{"formula": "Zr5AgSn3", "sg": "P6_3/mcm, No. 193", "case": "v_Ag× center, relative to the pure elements, supercell of 36 atoms", "xc": "DFT-HSE06", "remark": "doubtful: it includes the strain energy of another functional's geometry", "formation energy [eV]": 0.28}
{"formula": "K2AgAuTe2", "sg": "P-6m2, No. 187", "case": "(11-20) facet, 9.4-Å-thick slab", "xc": "DFT-HSE06", "theoretical smallest direct gap [eV]": 2.601}
{"formula": "NaAlP2Se6", "case": "As substituting for P in a sheet, 12.5% As", "xc": "MS0", "ionization energy [eV]": 6.48}
{"formula": "SrCa2Zn2", "sg": "I4/mmm, No. 139", "xc": "PET-OMAD-S (machine-learned potential)", "formation energy [eV per atom]": -0.09}
{"formula": "Nb2Mo3Se10", "case": "W_Nb center (site 2 of 2) in a sheet, 1 in every 4 substituted", "xc": "DFT-HSE06", "density of states within about 0.4 eV of the Fermi level [states/eV per atom]": 0.166}
{"formula": "WMo2Ru5", "sg": "Fmm2", "case": "neutral Ru-on-Mo antisite, 32-atom cell, from the pure elements", "xc": "MACE-MPA-0 (machine-learned potential)", "formation energy [eV]": -0.16}
{"formula": "CaTaN2", "sg": "R-3m", "case": "(11-20) surface, 9.4 Å film", "xc": "r2SCAN+SOC", "work function [eV]": 2.34}
{"formula": "Cu2GeS3", "sg": "Cmc21", "case": "(110) surface, 11.1 Å film", "xc": "DFT-HSE06", "electron affinity [eV]": 3.91}
{"formula": "RhAuIn4", "sg": "P4/mmm, No. 123", "case": "(101) facet, 7.4-Å-thick slab", "xc": "HSEsol", "theoretical band gap [eV]": 0.00}
{"formula": "ZnCd4Se5", "sg": "I-4, No. 82", "xc": "DFT-r2SCAN", "formation energy [eV per atom]": -0.77}
{"formula": "La6InPb2", "sg": "P-62m, No. 189", "xc": "WC", "theoretical band gap [eV]": 0.00}
{"formula": "MoPt2Si2Ge", "case": "film, in (010) orientation,, approximately 9 Å thick, indexed in the ordered unit cell, with Sn on the outermost Si sites", "xc": "DFT-HSE06", "density of states within about 0.2 eV of the Fermi level [states/eV per atom]": 0.662}
{"formula": "AcTlSe2", "sg": "R-3m, No. 166", "case": "(10-10) facet, 13.0-Å-thick slab", "xc": "DFT-HSE06", "theoretical smallest direct gap [eV]": 2.060}
{"formula": "WPt3Cu2", "sg": "P4/mmm, No. 123", "xc": "optPBE-vdW", "density of states within about 0.4 eV of the Fermi level [states/eV per atom]": 0.645}
{"formula": "orthorhombic nickel germanide", "case": "(001) facet, 8.6-Å-thick slab", "xc": "DFT-r2SCAN", "surface energy [J/m²]": 1.57}
{"formula": "WPtAu", "sg": "P4/nmm", "case": "(100) surface, 5.5 Å film", "xc": "r2SCAN+SOC", "density of states within about 0.2 eV of the Fermi level [states/eV per atom]": 0.664}
{"formula": "ZrTi2C3", "sg": "I4/mmm, No. 139", "xc": "PET-MAD-S 1.6 (machine-learned potential)", "formation energy [eV per atom]": -0.97}
{"formula": "CuGa4AlO8", "sg": "F-43m, No. 216", "case": "Al_Ga× center, 28-atom simulation cell", "xc": "r2SCAN+D4", "density of states within about 0.4 eV of the Fermi level [states/eV per atom]": 0.468}
{"formula": "Mg3La4", "sg": "Cmmm, No. 65", "case": "v_Mg× center (site 2 of 2), magnesium-rich, 28 atoms/cell", "xc": "DFT-HSE06", "remark": "doubtful: it includes the strain energy of another functional's geometry", "formation energy [eV]": 0.88}
{"formula": "Nb2WMo4", "sg": "R3m, No. 160", "case": "vanadium incorporated on the molybdenum sublattice (next to 4 Mo and 4 Nb), 1 in every 16 substituted", "xc": "DFT-PBEsol", "substitution energy [eV]": 0.01}
{"formula": "Y3PdNiCuAl3", "sg": "P3, No. 143", "case": "Y_Al× center, relative to the pure elements, supercell of 27 atoms", "xc": "vdW-DF-cx", "remark": "doubtful: it includes the strain energy of another functional's geometry", "formation energy [eV]": 1.20}
{"formula": "Ti3VC2N2", "sg": "C2/m", "xc": "DFT-HSE06", "density of states within about 0.2 eV of the Fermi level [states/eV per atom]": 0.364}
{"formula": "V2Al3", "sg": "C2/m", "case": "neutral V-on-Al antisite (14-fold site), 30-atom cell", "xc": "DFT-r2SCAN", "density of states within about 0.4 eV of the Fermi level [states/eV per atom]": 0.544}
{"formula": "Y2Ti2O5S2", "sg": "I4/mmm", "case": "(101) surface, 3.7 Å film", "xc": "r2SCAN+rVV10", "ionization energy [eV]": 6.11}